{"formula": "AgCdGaTe₃", "sg": "Cc, no. 9", "xc": "r²SCAN+rVV10", "incompressibility [GPa]": 46}
{"formula": "Hf₅Co(0 2 1)", "sg": "Cmcm, no. 63", "case": "NM calculation", "xc": "r²SCAN", "E_surf [J/m^2]": 2.12}